Calculations on clinobarylite (BaBe2Si2O7) with DFT-r2SCAN yield a strongest infrared line of 900 cm-1, a strongest infrared line's intensity of 1881 km/mol, a total infrared intensity of 9014 km/mol and a highest polar longitudinal frequency of 1097 cm-1.
Calculations on MnGaF5·2H2O in Imma with r2SCAN+U and HSE06 yield a highest polar longitudinal frequency of 3677 cm-1.
With r2SCAN and HSE06, we obtain for Cs1 Gd1 Mo2 O8 in P2/c a highest polar longitudinal frequency of 966 cm-1.
With r2SCAN+U, we obtain for Co5 O15 Sr6 in C2 a mean phonon frequency (Sr) of 140 cm-1, a mean phonon frequency (Co) of 338 cm-1 and a mean phonon frequency (O) of 427 cm-1.
Calculations on As1 Ca1 Pt1 in I41md with DFT-r2SCAN yield a mean phonon frequency (Ca) of 150 cm-1, a mean phonon frequency (Pt) of 91 cm-1 and a mean phonon frequency (As) of 168 cm-1.
Calculations on gadolinium phosphide (GdP) in Fm-3m with DFT-r2SCAN yield a nearest neighbours (Gd–P) of 2.87 Å.
With DFT-r2SCAN, we obtain for La2O2Se in P63/mmc a rms displacement along one axis at 298 K (La) of 0.071 Å, a rms displacement along one axis at 298 K (O) of 0.087 Å and a rms displacement along one axis at 298 K (Se) of 0.083 Å.
With r2SCAN + spin-orbit coupling, we obtain for defect chalcopyrite cadmium indium telluride in I-4 a undoped Seebeck coefficient (600 K) of -569 μV/K and a undoped Seebeck coefficient (900 K) of -338 μV/K.